First-principles data

Mg2Pd2Si3 (C2/m, monoclinic) was studied in r²SCAN, where its 400–700 nm absorption cross section per volume of a sphere in water in the small-particle limit equals 15 μm²/μm³ and its 700–1350 nm absorption cross section per volume of a sphere in water in the small-particle limit equals 5.8 μm²/μm³.
Fr4NaBr5 (I4, tetragonal) was studied in r2SCAN+rVV10, where its Br 4p PDOS per atom integrated over occupied states equals 5.8 and its occupied Br 4p band center relative to the valence band maximum equals -0.41 eV.
La4IrAu (P21/m) was studied in r²SCAN, where its elastic tensor component C44 equals 18.3 GPa, its elastic tensor component C55 equals 19.7 GPa, its elastic tensor component C66 equals 0.8 GPa, its elastic tensor component C15 equals -12.7 GPa, its elastic tensor component C25 equals -0.8 GPa and its elastic tensor component C35 equals -0.5 GPa.
Within HSE, MgAgAs-type HoPdSb (remark: 4f levels left out) is found to have a calculated E_g^dir of 1.31 eV, a calculated SOC-corrected band gap of 0.37 eV and a calculated min. direct gap (incl. SOC) of 1.21 eV.
HgMnCl4 (R-3m, rhombohedral) was studied in r2SCAN+U+rVV10, where its spontaneous magnetization equals 0.40 T.
Within r²SCAN, BaRh2Zn (R3m, rhombohedral) is found to have a PDOS(E_F) of barium 5d orbitals per eV per atom of Ba of 0.12, a PDOS(E_F) of rhodium 4d orbitals per eV per atom of Rh of 1.49 and a PDOS(E_F) of zinc 3d orbitals per eV per atom of Zn of 0.021.
Within r2SCAN+U, RbSr2Cr2F11 (I4/mmm, tetragonal) is found to have a mean atomic spin moment of chromium including its induced spin density of 3 μ_B.
Within r²SCAN, La4N2Se2S (C2/m, monoclinic) is found to have an electron effective mass for density of states calculations of 1.9 m₀, an electron effective density of states (Nc) at 300 K of 6.5e+19 cm⁻³, an E_CB2 − E_CB1 of 1.11 eV, an effective mass of holes of 0.79 m₀, a valence-band density-of-states effective mass of 0.95 m₀ and an effective density of states for holes at T = 300 K of 2.3e+19 cm⁻³.
HfPt6Ag (P4/mmm) was studied in r²SCAN, where its K_0 equals 230 GPa.
Within r²SCAN, La3CuAu2 (Cmmm, orthorhombic) is found to have an absorptive part of the interband relative permittivity at 3 eV of 6.5 and an absorptive part of the interband relative permittivity at 5 eV of 12.
FeRh6Cu (P4/mmm, tetragonal) was studied in r²SCAN, where its absorptive part of the interband relative permittivity at 0.5 eV equals 138, its absorptive part of the interband relative permittivity at 0.75 eV equals 98, its absorptive part of the interband relative permittivity at 1 eV equals 89, its absorptive part of the interband relative permittivity at 1.25 eV equals 58, its absorptive part of the interband relative permittivity at 1.5 eV equals 48 and its absorptive part of the interband relative permittivity at 2 eV equals 31.
Within r²SCAN, Ti3Au4In (P4/mmm, tetragonal) is found to have a color coordinate L* of 77, a CIELAB red-green coordinate a* of 2, a b* (CIELAB color) of 6 and a C* (CIELAB color) of 7.
Ti3NbAl3 (P6_3/m, hexagonal) was studied in r²SCAN, where its (ρλ)_max (worst transport axis) equals 35.0 ×10⁻¹⁶ Ω m².
Within r2SCAN+U, monoclinic iron(III) sulphate is found to have an effective density of states for holes at T = 300 K of 8.5e+20 cm⁻³, an energy offset ΔE to the next same-spin valence band of 0.00 eV and a depth of the opposite-spin valence-band top below the VBM of 0.02 eV.
Ta2MoSe4S2 (P3m1, trigonal) was studied in HSE, where its largest sphere-integrated Ta moment magnitude equals 0.46 μ_B.
Within r²SCAN, PdAu2Sn2 (C2/c, monoclinic) is found to have a V/N of 20 A^3/atom.
CoNSe (C2/m) was studied in r2SCAN+rVV10, where its magnitude of C_Q(N) equals 5.63 MHz, its position of the highest-frequency peak in the nitrogen NQR spectrum equals 4.23 MHz, its electric field gradient V_zz at Se equals -6.57 ×10²¹ V/m² and its selenium electric field gradient (EFG) asymmetry parameter equals 0.34.
Within r²SCAN, CaPtRhO6 (P-31c, trigonal) is found to have a density of states at the Fermi level with spin-orbit coupling of 0.13 per eV per atom and a cohesive energy per atom with spin-orbit coupling (SOC) of 4.54 eV per atom.
Li3Np3RuS8 (R-3m, rhombohedral) was studied in r²SCAN, where its formation energy from the elements equals -1.6 eV per atom.
Within r²SCAN, Ca2MnGaS5 (Cmc21) is found to have an effective electron mass in the a direction of 0.47 m₀ and a m_e* along c of 1.4 m₀.
Within r²SCAN, Ti2(PO4)2(SO4) (Cc, monoclinic) is found to have a m_e* at 15° from [10−1] of 7.8 m₀, an electron effective mass along the b axis of 11 m₀ and a m_e* at 18° from [101] of 13 m₀.
SrIr2GeSi (P4/nmm, tetragonal) was studied in r²SCAN, where its Ir 5d PDOS per atom integrated over occupied states equals 8.2, its Ir 5d-band center vs. E_F (occupied states) equals -3.20 eV, its Ge 4s PDOS per atom integrated over occupied states equals 1.5, its Ge 4s-band center vs. E_F (occupied states) equals -9.23 eV, its Ge 4p PDOS per atom integrated over occupied states equals 2.8 and its Ge 4p-band center vs. E_F (occupied states) equals -3.96 eV.
Within r²SCAN, SrAu4Bi (F-43m, cubic) is found to have a color coordinate L* of 79, a CIELAB red-green coordinate a* of -4, a b* (CIELAB color) of -1 and a C* (CIELAB color) of 4.
K2SiSeS2 (C2/m, monoclinic) was studied in r2SCAN+rVV10 shifted to the HSE06 gap, where its direct optical absorption onset E_onset at 1 μm⁻¹ equals 4.10 eV, its calculated blueshift of the absorption onset from the bandgap equals 0.57 eV, its direct optical absorption onset E_onset at 10 μm⁻¹ equals 4.75 eV, its direct absorption coefficient at 589 nm equals 0.00 per μm and its theoretical maximum power conversion efficiency of a 0.5 μm thick solar cell from direct absorption equals 0.1 %.
Within r2SCAN+rVV10, Fr2KYBr6 (Fm-3m, cubic) is found to have a formation energy from the elements of -2.1 eV per atom.
SbOF3 (Imma, orthorhombic) was studied in r2SCAN+rVV10, where its Sb 5s PDOS per atom integrated over occupied states equals 0.7, its occupied Sb 5s band center relative to the valence band maximum equals -8.23 eV, its Sb 5p PDOS per atom integrated over occupied states equals 0.9, its occupied Sb 5p band center relative to the valence band maximum equals -4.99 eV, its O 2p PDOS per atom integrated over occupied states equals 4.9 and its occupied O 2p band center relative to the valence band maximum equals -1.90 eV.
Within r²SCAN, Zn2Ga (Pnma, orthorhombic) is found to have an absorptive part of the interband relative permittivity at 0.5 eV of 58, an absorptive part of the interband relative permittivity at 0.75 eV of 31, an absorptive part of the interband relative permittivity at 1 eV of 19, an absorptive part of the interband relative permittivity at 1.25 eV of 19, an absorptive part of the interband relative permittivity at 1.5 eV of 21 and an absorptive part of the interband relative permittivity at 2 eV of 45.
Within r2SCAN+rVV10, C9H12CuN4O6 (P-1, triclinic) is found to have an effective density of states for holes at T = 300 K of 1e+21 cm⁻³, an energy offset ΔE to the next same-spin valence band of 0.00 eV and a depth of the opposite-spin valence-band top below the VBM of 0.11 eV.
LaCoGeSi (P21/m) was studied in r²SCAN, where its magnitude of C_Q(Co) equals 40.4 MHz, its position of the highest-frequency peak in the cobalt NQR spectrum equals 7.93 MHz, its electric field gradient V_zz at Ge equals -10.4 ×10²¹ V/m², its germanium electric field gradient (EFG) asymmetry parameter equals 0.54, its magnitude of C_Q(Ge) equals 49.1 MHz and its position of the highest-frequency peak in the germanium NQR spectrum equals 7.99 MHz.
C7H7NO6Sr (P-1, triclinic) was studied in r2SCAN+rVV10, where its magnitude of C_Q(N) equals 4.53 MHz and its position of the highest-frequency peak in the nitrogen NQR spectrum equals 3.70 MHz.
Within r2SCAN+rVV10, NaCa2GaCl6 (R3, rhombohedral) is found to have a magnitude of C_Q(Ga) of 5.26 MHz and a position of the highest-frequency peak in the gallium NQR spectrum of 2.63 MHz.
Within r2SCAN+U+rVV10, Mn2RhO6 (P-31m, trigonal) is found to have a shear modulus G of 36.5 GPa, an elastic modulus of 94.2 GPa, a Poisson ratio of 0.29, a theoretical density of 5.31 g/cc, a K of 44.8 GPa and a universal anisotropy index A^U of 8.5.